DFT results

With DFT (LDA), we obtain for Cr$_4$GaTe$_4$Se$_4$ (F$\bar{4}$3m, No. 216) (in the unit cell of Mo$_4$GaTe$_4$Se$_4$) (remark: doubtful: the smearing may have much effect on the result) a magnetization M of 0.06 μB per atom. With DFT-PBEsol, we obtain for CoPtNi (P3m1, No. 156) (+3% equibiaxial strain in (11$\bar{2}$0)) a magnetization M of 0.93 μB per atom. Calculations on Co$_2$Ru$_4$Ni$_6$Cu$_3$ (C2/m, No. 12) ([010] axis strained by -2.25%, remaining dimensions unchanged) with DFT-PBEsol yield a magnetization M of 0.21 μB per atom. With DFT-HSE06, we obtain for manganese ditelluride (C2/m, No. 12) a magnetization M of 1.05 μB per atom.